Computed values

compound & functional & average Cs Bader charge [e] & average Co Bader charge [e] & average H Bader charge [e] & average S Bader charge [e] & average O Bader charge [e] \\
\hline
Tutton salt Cs$_{2}$Co(SO$_{4}$)$_{2}$·6H$_{2}$O & r²SCAN+U & 0.91 & 1.49 & 0.64 & 4.06 & -1.37 \\